Computed values

* MgNi3Ag2 (space group P-3m1): HSE06 hybrid DFT computed band gap 0.0 eV
* NaBa2SbO (space group P4/mmm): LC-ωPBE computed band gap 4.6 eV